Calculated properties

formula  symmetry  case  method  remark  result
germanium  Fd$\bar{3}$m  Ti substituting for Ge at the (111) coherent twin boundary, charge state 0, relative to its bulk site  HSE06 on r2SCAN geometries (VASP)  not checked against measurements  site energy at 1.2 Å from the fault center (hexagonal stacking) -0.093 eV; site energy at 2.1 Å from the fault center (cubic stacking) -0.051 eV
aluminum nitride  F$\bar{4}$3m  B_Al at the (111) intrinsic stacking fault, charge state 0, relative to its bulk site  PBEsol on rescaled r2SCAN geometries (VASP)  not checked against measurements  site energy at 0.3 Å from the fault center toward the cation face (hexagonal stacking) -0.077 eV; relative energy of the site in a hexagonally stacked layer 2.2 Å from the fault centre towards the anion-terminated face -0.056 eV
silicon carbide  P6$_{3}$mc  S occupying the Si lattice site at a (4,4)-type quadruple Shockley fault lying in the (0001) plane, 4H stacking, Zhdanov numbers ordered toward the Si-polar face, net charge 0, vs. its bulk k site  HSE06 on r2SCAN geometries (VASP)  not checked against measurements; a lower structure may be missing  relative energy of the site in a hexagonally stacked layer 0.9 Å from the fault centre towards the anion-terminated face 0.017 eV; E$_{site}$ at d = 1.6 Å from the fault center (cation-face side, cubic layer) -0.039 eV; relative energy of the site in a cubic-stacked layer 3.5 Å from the fault centre towards the anion-terminated face -0.085 eV
scandium trialuminide  Pm$\bar{3}$m  Ni substituting for Al at the (111) antiphase boundary, displacement vector 1/2[1$\bar{1}$0], relative to its bulk site  r2SCAN (VASP)  not checked against measurements  segregation energy at a site with 8 aluminum and 4 scandium neighbours, 1.1 Å from the fault centre 0.260 eV; segregation energy at a site with 9 aluminum and 3 scandium neighbours, 1.1 Å from the fault centre 0.081 eV; segregation energy at a site with 4 scandium and 8 aluminum neighbours, 3.5 Å from the fault centre 0.235 eV; segregation energy at a site with 4 scandium and 8 aluminum neighbours, 10.6 Å from the fault centre 0.001 eV
Ru  Fm-3m  Re on Ru's site at the intrinsic stacking fault on (111), relative to its site in the bulk  RPBE on rescaled r2SCAN geometries (VASP)  not checked against measurements  site energy at 1.1 Å from the fault center (hexagonal stacking) -0.046 eV; site energy at 3.2 Å from the fault center (cubic stacking) 0.006 eV
C  Fd-3m  B on C's site at the intrinsic stacking fault on (111), charge -1, relative to its site in the bulk  r2SCAN (VASP)  not checked against measurements  site energy at 0.3 Å from the fault center (hexagonal stacking) -0.103 eV; site energy at 1.8 Å from the fault center (hexagonal stacking) -0.071 eV; site energy at 2.3 Å from the fault center (cubic stacking) -0.030 eV; site energy at 3.9 Å from the fault center (cubic stacking) 0.001 eV; site energy at 10.1 Å from the fault center (cubic stacking) 0.000 eV
gallium phosphide  F$\bar{4}$3m  Tl substituting for Ga at the (111) coherent twin boundary, rotational twin, 0 charge state, energy at its bulk site set to zero  r2SCAN (VASP)  not checked against measurements  relative energy of the site in a hexagonally stacked layer 1.2 Å from the fault centre towards the anion-terminated face -0.037 eV; E$_{site}$ at d = 2.0 Å from the fault center (cation-face side, cubic layer) -0.005 eV; relative energy of the site in a cubic-stacked layer 4.3 Å from the fault centre towards the anion-terminated face 0.005 eV; E$_{site}$ at d = 5.1 Å from the fault center (cation-face side, cubic layer) 0.001 eV; relative energy of the site in a cubic-stacked layer 7.5 Å from the fault centre towards the anion-terminated face 0.000 eV
Si  Fd-3m  Ga on Si's site at the intrinsic stacking fault on (111), charge -1, relative to its site in the bulk  PBEsol on rescaled r2SCAN geometries (VASP)  not checked against measurements; may be wrong, to judge by measurements  site energy at 0.4 Å from the fault center (hexagonal stacking) -0.032 eV; site energy at 2.8 Å from the fault center (hexagonal stacking) -0.030 eV
GaAs  F-43m  Tl on Ga's site at the antiphase boundary on (110), after sliding sideways from the ideal structure, charge 0, relative to its site in the bulk  PBEsol on rescaled r2SCAN geometries (VASP)  not checked against measurements; the reference site may not be converged  segregation energy at a site with 1 gallium and 3 arsenic neighbours, 0.9 Å from the fault centre -0.166 eV; site energy ΔE for 4-fold As coordination, 3.0 Å from the central plane of the planar defect -0.074 eV
InP  F-43m  Ti on In's site at the intrinsic stacking fault on (111), charge +1, relative to its site in the bulk on the polar fault's lower-energy side  HSE06 on r2SCAN geometries (VASP)  not checked against measurements; uncertain by about 0.005 eV from the potential step across the fault  site energy at 0.4 Å from the fault center toward the cation face (hexagonal stacking) -0.028 eV; relative energy of the site in a hexagonally stacked layer 3.0 Å from the fault centre towards the anion-terminated face -0.010 eV
indium arsenide  F$\bar{4}$3m  N_As at the (111) intrinsic stacking fault, charge state 0, relative to its bulk site  PBEsol on rescaled r2SCAN geometries (VASP)  not checked against measurements  relative energy of the site in a hexagonally stacked layer 0.4 Å from the fault centre towards the anion-terminated face -0.003 eV; site energy at 3.1 Å from the fault center toward the cation face (hexagonal stacking) -0.008 eV
aluminum  Fm$\bar{3}$m  Re substituting for Al at the (111) coherent twin boundary, vs. its position in the bulk host  RPBE on rescaled r2SCAN geometries (VASP)  not checked against measurements; the reference site may not be converged  site energy at 0.0 Å from the fault center (hexagonal stacking) -0.024 eV; site energy at 2.3 Å from the fault center (cubic stacking) 0.253 eV
silver  Fm$\bar{3}$m  interstitial hydrogen at an intrinsic stacking fault on the (111) plane, ΔE = E(site) − E(most stable bulk site)  r2SCAN (VASP)  not checked against measurements  site energy ΔE for 6-fold Ag coordination, 0.0 Å from the central plane of the planar defect -0.017 eV; site energy ΔE for 4-fold Ag coordination, 0.6 Å from the central plane of the planar defect 0.062 eV; site energy ΔE for 6-fold Ag coordination, 2.4 Å from the central plane of the planar defect -0.011 eV; site energy ΔE for 6-fold Ag coordination, 4.8 Å from the central plane of the planar defect 0.000 eV; site energy ΔE for 4-fold Ag coordination, 12.4 Å from the central plane of the planar defect 0.064 eV
indium antimonide  F$\bar{4}$3m  Cd_In at the (111) intrinsic stacking fault, q = -1, with respect to the same defect in the bulk on the polar fault's low-energy side  r2SCAN (VASP)  not checked against measurements; uncertain by about 0.005 eV from the potential step across the fault  site energy at 0.5 Å from the fault center toward the cation face (hexagonal stacking) 0.012 eV; relative energy of the site in a hexagonally stacked layer 3.3 Å from the fault centre towards the anion-terminated face -0.001 eV; E$_{site}$ at d = 4.3 Å from the fault center (cation-face side, cubic layer) 0.008 eV; relative energy of the site in a cubic-stacked layer 7.1 Å from the fault centre towards the anion-terminated face -0.003 eV
boron arsenide  F$\bar{4}$3m  Te substituting for As at the (111) coherent twin boundary, rotation twin, q = +1, ΔE = E(defect at twin) − E(defect in bulk on the polar fault's lower-energy side)  r2SCAN (VASP)  not checked against measurements; uncertain by about 0.005 eV from the potential step across the fault  site energy at 1.1 Å from the fault center toward the cation face (hexagonal stacking) -0.034 eV; relative energy of the site in a cubic-stacked layer 1.7 Å from the fault centre towards the anion-terminated face -0.023 eV; E$_{site}$ at d = 3.8 Å from the fault center (cation-face side, cubic layer) 0.025 eV; relative energy of the site in a cubic-stacked layer 4.5 Å from the fault centre towards the anion-terminated face -0.004 eV; E$_{site}$ at d = 6.6 Å from the fault center (cation-face side, cubic layer) 0.027 eV